Calculated properties

[r²SCAN+rVV10] tetragonal (XeF2)8(PF5)(IF5)7 (No. 79): ρ = 4.26 g/cm^3, energy above the lowest-energy combination of other phases = 5 meV per atom, cohesive energy per atom = 2.36 eV per atom